HSE06 on r2SCAN+rVV10 geometries gives an unsupported (111) nanosheet comprising 3 cationic layers of m-HfO₂ (P21/c) (relaxed in-plane lattice parameters, as-cut surface areas, clean surfaces) (remark: not checked against measurements; the k-mesh can miss a band edge) an electron affinity (from the bulk band edge, mean of both faces) of 2.41 eV.
r2SCAN+rVV10 gives a freestanding ZrO₂ membrane with (110) faces and 8 cation layers, derived from the polar oIII polymorph (Pca2_1) (clean slab at -3% equibiaxial strain, polar axis along [001]) (remark: not checked against measurements; it may have no barrier to the lower form; only metastable; the k-mesh can miss a band edge) an electron affinity (from the bulk band edge, face with the higher vacuum level) of 2.49 eV and an electron affinity (from the bulk band edge, face with the lower vacuum level) of 1.62 eV.
HSE06 on r2SCAN+rVV10 geometries gives a vacuum-separated Hf₀.₅Zr₀.₅O₂ (100) slab containing 6 cation planes and constructed from the antipolar orthorhombic structure (space group Pbca) (indexed using lattice parameters 10.0, 5.2 and 5.1 Å, Hf planes alternating with Zr planes, 1 O-to-NH exchange(s) per 27 Å² on each of the two surfaces) (remark: not checked against measurements; sensitive to the arrangement of H; the k-mesh can miss a band edge) an electron affinity (from the bulk band edge, mean of both faces) of 2.12 eV.